First-principles data

Crystal & Case & Method & Remark & log10 k (k in s⁻¹) at 25 °C, starting from the adsorbed state & log10 k (k in s⁻¹) at 250 °C, starting from the adsorbed state & log10 k (k in s⁻¹) at 600 °C, starting from the adsorbed state \\
\hline
silanol-terminated alpha-cristobalite SiO$_2$ (101) surface, 4.9 OH nm⁻², all single silanols & etch step (*O)3SiF + HF(g) + HF(g) → (*O)2SiF2 + *OH + HF(g) (HF breaking the Si-O back bond, with a second HF as the proton's relay), A = 1.63 nm² per surface cell & transition-state theory on ωB97M-V//r2SCAN+rVV10 with a CCSD(T) cluster correction & r2SCAN+rVV10 missed its lab check on barriers & -14.8 & -3.3 & 2.7 \\